Calculated properties

O-deficient site (V_O) with added N close to the a-SiO2/a-InGaZnO4 interface, 1.2 Å into the amorphous InGaZnO4 from interface 2 | HSE06 (remark: one site in one model; includes a wider rearrangement of the stack; not checked against measurements) | binding energy (positive if bound) relative to a free N atom (charge +1 before and after) 2.93 eV
O-deficient site (V_O) with added N close to the a-Al2O3/a-InGaZnO4 interface, 5.1 Å into the amorphous Al2O3 from interface 2 | HISS (remark: one site in one model; includes a wider rearrangement of the stack; not checked against measurements) | binding energy (positive if bound) relative to a free N atom (charge +1 before and after) 4.11 eV
an O vacancy with added N near the interface of amorphous Al2O3 on amorphous InGaZn4O7, 2.2 Å into the amorphous InGaZn4O7 from interface 1 | HISS (remark: one site in one model; not checked against measurements) | binding energy (positive if bound) relative to a free N atom (charge +1 before and after) 3.20 eV | binding energy (positive if bound) relative to a free N atom (charge 0 before and after) 4.31 eV | binding energy (positive if bound) relative to a free N atom (Fermi level at the CBM of amorphous InGaZn4O7) 5.39 eV